According to MACE-MPA-0 (machine-learned potential), ZrNi2Si3 [I4/mmm] has a single-crystal elastic constant C44 of 93.43 GPa, a ν (Hill average) of 0.258, a polycrystalline P-wave velocity of 6.678 km s⁻¹, a transverse acoustic velocity vT in polycrystalline form of 3.812 km s⁻¹ and an elastic Debye temperature θD of 518.2 K.

At the PBEsol level, Cu7Fe [Fm-3m] (remark: not the ground state) shows a single-crystal elastic constant C44 of 87.55 GPa, a highest spin moment of any atom of 2.449 Bohr magnetons, a ν (Hill average) of 0.339, a polycrystalline P-wave velocity of 5.143 km s⁻¹, a transverse acoustic velocity vT in polycrystalline form of 2.540 km s⁻¹ and an elastic Debye temperature θD of 377.2 K.